DFT results

YbMg2SbBi (space group P3m1, No. 156), -2.25% uniaxial deformation along [0001] | PBE (remark: doubtful) | lattice parameter c: 7.434 Å | maximum first-shell bond length around magnesium: 3.371 Å